Within r2SCAN+rVV10, a shorted metal-ferroelectric-metal structure of Pca2_1 Hf0.5Zr0.5O2(001) with W(110) as top and bottom electrodes (8 cation planes thick, ordered alloy, bcc W strained to fit the film, abrupt single-domain model, polarization counted from cubic fluorite, with Y in place of all the outermost cations and 1/2 O removed for each outermost cation at its top interface, polarized toward the top interface, at the interface that the polarization points away from) (remark: not checked against measurements) is found to have an areal density of contacts from the film's O to the electrode's W of 18.9 per nm², a shortest length of contacts from the film's O to the electrode's W of 2.08 Å, a mean length of contacts from the film's O to the electrode's W of 2.18 Å, an areal density of contacts from the film's Zr to the electrode's W of 13.9 per nm², a shortest length of contacts from the film's Zr to the electrode's W of 2.91 Å and a mean length of contacts from the film's Zr to the electrode's W of 3.39 Å. a shorted capacitor of tetragonal (P42/nmc) HfO2 (100) between W(110) electrodes (8 cation planes thick, clamped to the polar phase's lattice, pseudocubic indices, fourfold axis in the plane along the polar phase's long axis, bcc W strained to fit the film, abrupt single-domain model, at the wider of its two interfaces) was studied in r2SCAN+rVV10 (remark: not checked against measurements), where its areal density of contacts from the film's O to the electrode's W equals 16.6 per nm², its shortest length of contacts from the film's O to the electrode's W equals 2.09 Å, its mean length of contacts from the film's O to the electrode's W equals 2.17 Å, its areal density of contacts from the film's Hf to the electrode's W equals 30.6 per nm², its shortest length of contacts from the film's Hf to the electrode's W equals 2.88 Å and its mean length of contacts from the film's Hf to the electrode's W equals 3.36 Å. a shorted metal-ferroelectric-metal structure of Pca2_1 ZrO2(111) with W-terminated WN(0001) as top and bottom electrodes (6 cation planes thick, NiAs-type WN strained to fit the film, abrupt single-domain model, polarization counted from cubic fluorite, at the interface that the polarization points toward) was studied in r2SCAN+rVV10 (remark: not checked against measurements), where its areal density of contacts from the film's O to the electrode's W equals 10.9 per nm², its shortest length of contacts from the film's O to the electrode's W equals 2.02 Å, its mean length of contacts from the film's O to the electrode's W equals 2.15 Å, its areal density of contacts from the film's Zr to the electrode's W equals 32.8 per nm², its shortest length of contacts from the film's Zr to the electrode's W equals 2.90 Å and its mean length of contacts from the film's Zr to the electrode's W equals 3.37 Å.